Within LAK on r²SCAN geometries, a Ga atom (bonded to 5 O; 3.31 Å from the defect) at an O vacancy (charge +2; the missing O was bonded to 3 Ga; nearest metals Ga at 1.4 Å, Ga at 2.0 Å, Ga at 2.3 Å, Ga at 2.7 Å and Ga at 3.3 Å) in amorphous Ga2O3 (remark: such values missed their lab check; a learned potential made the glass) is found to have a quadrupole coupling C_Q of ⁷¹Ga of -18.4 MHz.
A Ga atom (bonded to 5 O at 1.88 to 2.11 Å) in amorphous In-Ga oxide (In:Ga = 1:5) (defect-free, quenched sample 4) was studied in r²SCAN with semicore states (remark: such values missed their lab check; a learned potential made the glass), where its quadrupole coupling C_Q of ⁷¹Ga equals -12.3 MHz.
A Ga atom (bonded to 4 O; 3.62 Å from the defect) at an O vacancy (charge 0; the missing O was bonded to 2 Ga and 1 Zn; nearest metals Ga at 1.4 Å, Ga at 1.7 Å, Zn at 2.3 Å, Ga at 3.1 Å and Ga at 3.1 Å) in gallium zinc oxide (amorphous, 2 Ga per 1 Zn) was studied in HSE06 on r²SCAN geometries (remark: such values missed their lab check; a learned potential made the glass), where its quadrupole coupling C_Q of ⁷¹Ga equals -11.7 MHz.
A Ga atom (bonded to 4 O; 3.50 Å from the defect) at an O vacancy holding one H (charge +1; as H on metal; the missing O was bonded to 3 Ga; nearest metals Ga at 1.9 Å, Ga at 2.0 Å, Ga at 2.1 Å, Ga at 3.0 Å and Ga at 3.5 Å) in amorphous Ga-Zn oxide (Ga:Zn = 5:1) was studied in r2SCAN (remark: such values missed their lab check; a learned potential made the glass), where its quadrupole coupling C_Q of ⁷¹Ga equals -18.1 MHz and its field-gradient asymmetry η equals 0.67.
A Ga atom (bonded to 4 O; 3.33 Å from the defect) at an O vacancy holding two H (charge +2; as one H on metal and a hydroxyl; the missing O was bonded to 1 In, 1 Ga and 2 Zn; nearest metals Zn at 1.9 Å, Zn at 2.0 Å, Ga at 2.2 Å, In at 2.4 Å and Ga at 3.5 Å) in amorphous indium gallium zinc oxide with an atomic ratio of In:Ga:Zn = 1:4:1 was studied in LAK on r²SCAN geometries (remark: such values missed their lab check; a learned potential made the glass; the structure isn't a minimum in HSE06), where its quadrupole coupling C_Q of ⁷¹Ga equals -4.8 MHz.
Within r2SCAN, a Ga atom (bonded to 4 O; 3.40 Å from the defect) at an O vacancy (charge 0; the missing O was bonded to 1 Ga and 2 Zn; nearest metals Ga at 1.4 Å, Zn at 1.5 Å, Zn at 1.8 Å, Ga at 3.3 Å and Ga at 3.4 Å) in gallium zinc oxide (amorphous, 1 Ga per 1 Zn) (remark: such values missed their lab check; a learned potential made the glass) is found to have a quadrupole coupling C_Q of ⁷¹Ga of 13.5 MHz and a field-gradient asymmetry η of 0.80.
A Ga atom (bonded to 4 O; 2.88 Å from the defect) at interstitial H (charge -1; as H on metal; nearest metals Ga at 1.6 Å, Ga at 1.8 Å, Ga at 2.9 Å, Ga at 3.1 Å and In at 3.2 Å) in indium gallium oxide (amorphous, 1 In per 2 Ga) was studied in LAK on r²SCAN geometries (remark: such values missed their lab check; a learned potential made the glass; usually not the lowest form at this charge; includes a lasting rearrangement of the glass; the sign means little, as η is near 1), where its quadrupole coupling C_Q of ⁷¹Ga equals -7.9 MHz.
A Ga atom (with a share of the trapped electrons; neighbours O at 1.84, 1.92 and 1.93 Å; nearest metal In at 2.75 Å; 1.98 Å from the defect) at an O vacancy (charge 0; the missing O was bonded to 1 In, 1 Ga and 1 Zn; nearest metals In at 1.8 Å, Ga at 2.0 Å, Zn at 2.2 Å, In at 3.3 Å and In at 3.5 Å) in amorphous indium gallium zinc oxide with an atomic ratio of In:Ga:Zn = 2:3:1 was studied in r2SCAN (remark: such values missed their lab check; a learned potential made the glass; includes a lasting rearrangement of the glass; the sign means little, as η is near 1), where its quadrupole coupling C_Q of ⁷¹Ga equals -14.8 MHz and its field-gradient asymmetry η equals 0.98.